Simulation summary

1. BaPtGa2 (R-3m): PET-OMat-S (machine-learned potential) Hill-averaged shear modulus GH 19.92 GPa, Hill Young's modulus EH 53.44 GPa, second-order elastic constant C11 105.6 GPa, second-order elastic constant C12 62.36 GPa, second-order elastic constant C13 27.80 GPa, second-order elastic constant C33 76.37 GPa
2. NaLi2MoF6 (R-3): PBEsol Hill-averaged shear modulus GH 23.28 GPa, Hill Young's modulus EH 61.19 GPa, second-order elastic constant C11 82.37 GPa, second-order elastic constant C12 34.63 GPa, second-order elastic constant C13 40.58 GPa, second-order elastic constant C33 101.4 GPa
3. Hf2NbC2N (I4mm): PET-OMAD-S (machine-learned potential) Hill-averaged shear modulus GH 164.3 GPa, Hill Young's modulus EH 404.6 GPa, second-order elastic constant C11 476.2 GPa, second-order elastic constant C12 197.4 GPa, second-order elastic constant C13 94.94 GPa, second-order elastic constant C33 530.1 GPa
4. CaMg2NAs (P4/mmm): PBEsol Hill-averaged shear modulus GH 65.44 GPa, Hill Young's modulus EH 154.3 GPa, second-order elastic constant C11 168.1 GPa, second-order elastic constant C12 58.59 GPa, second-order elastic constant C13 27.37 GPa, second-order elastic constant C33 161.9 GPa
5. BaCaLi2P2 (P-3m1): PET-OMAD-S (machine-learned potential) Hill-averaged shear modulus GH 33.12 GPa, Hill Young's modulus EH 79.99 GPa, second-order elastic constant C11 95.75 GPa, second-order elastic constant C12 23.50 GPa, second-order elastic constant C13 25.59 GPa, second-order elastic constant C33 72.52 GPa
6. CaGeF6 (R-3): PBEsol Hill-averaged shear modulus GH 16.42 GPa, Hill Young's modulus EH 32.23 GPa, second-order elastic constant C11 29.64 GPa, second-order elastic constant C12 -13.23 GPa, second-order elastic constant C13 9.70 GPa
7. KMg4Sb3 (R-3m): MACE-MPA-0+D3(BJ) (machine-learned potential) Hill-averaged shear modulus GH 16.27 GPa, Hill Young's modulus EH 41.45 GPa, second-order elastic constant C11 59.03 GPa, second-order elastic constant C12 30.84 GPa, second-order elastic constant C13 17.19 GPa, second-order elastic constant C33 38.42 GPa
8. ordered ScP0.5As0.5 (R-3m): PET-OMAD-S (machine-learned potential) Hill-averaged shear modulus GH 54.75 GPa, Hill Young's modulus EH 136.5 GPa, second-order elastic constant C11 158.4 GPa, second-order elastic constant C12 45.96 GPa, second-order elastic constant C13 64.07 GPa, second-order elastic constant C33 141.9 GPa
9. Ca2ZnO3 (C2/m): MACE-MPA-0 (machine-learned potential) Hill-averaged shear modulus GH 46.94 GPa, Hill Young's modulus EH 124.3 GPa, Poisson's ratio (Hill) 0.325, longitudinal wave speed cL in a polycrystal 6.556 km s⁻¹, polycrystalline shear wave velocity 3.341 km s⁻¹, elastic Debye temperature θD 477.2 K
10. zinc-blende Si0.5Ge0.5: LDA Hill-averaged shear modulus GH 58.00 GPa, Hill Young's modulus EH 141.6 GPa, second-order elastic constant C11 141.8 GPa, second-order elastic constant C12 55.61 GPa, second-order elastic constant C44 70.76 GPa
11. YInW2O8 (P-3m1): PET-OMat-S (machine-learned potential) Hill-averaged shear modulus GH 10.11 GPa, Hill Young's modulus EH 27.06 GPa, second-order elastic constant C11 64.82 GPa, second-order elastic constant C12 34.28 GPa, second-order elastic constant C13 13.93 GPa, second-order elastic constant C33 28.51 GPa
12. MgAl2Se4 (P-42m): PET-OMat-S+D3(BJ) (machine-learned potential) Hill-averaged shear modulus GH 19.04 GPa, Hill Young's modulus EH 49.95 GPa, second-order elastic constant C11 64.00 GPa, second-order elastic constant C12 48.42 GPa, second-order elastic constant C13 29.35 GPa, second-order elastic constant C33 59.75 GPa